Simulation summary

a-SiN1.333, thallium-on-silicon substitution, mean value for the sites sampled by HSE06 hybrid DFT (remark: this method failed its lab check in oxides; a learned potential made the glass) => (−2/−1) double acceptor level above the valence band 3.31 eV, (−2/−1) double acceptor level below the conduction band 0.90 eV, (−3/−2) triple acceptor level above the valence band 2.84 eV, (−3/−2) triple acceptor level below the conduction band 1.37 eV, (−3/−1) transition level above the valence band 3.08 eV, (−3/−1) transition level below the conduction band 1.13 eV